HSE06 run on RbCs2SbF6 (No. 225) finished: energy of formation = -2.63 eV/atom
r²SCAN run on NiAlP (F-43m) finished: energy of formation = -0.57 eV/atom
HSE06 run on CuPt7 (No. 225) (remark: doubtful: it includes the strain energy of another functional's geometry) finished: energy of formation = -0.12 eV/atom
r²SCAN+D3(BJ)-ATM run on NaAgLi2ZrO4 (Cm) (remark: doubtful: it includes the strain energy of another functional's geometry) finished: energy of formation = -2.22 eV/atom
r²SCAN run on BAl4As4Sb (No. 44) finished: energy of formation = -0.27 eV/atom
LDA run on Zr2HfB6 (No. 191) finished: energy of formation = -1.14 eV/atom
PET-OMat-S (machine-learned potential) run on CoW2 (No. 65) finished: energy of formation = 0.18 eV/atom
LDA run on AgK2Sb (No. 63) (remark: doubtful: it includes the strain energy of another functional's geometry) finished: energy of formation = -0.38 eV/atom
optPBE-vdW run on pyrite-type ZnO2 finished: energy of formation = -0.95 eV/atom; vs lab value: formation enthalpy = -300 kJ/mol
SevenNet-l3i5 (machine-learned potential) run on WV3 (No. 123) finished: energy of formation = -0.09 eV/atom
PBEsol run on K3WO3F3 (R3) finished: energy of formation = -2.58 eV/atom
r²SCAN run on YbRb2Cl4 (No. 139) finished: energy of formation = -2.42 eV/atom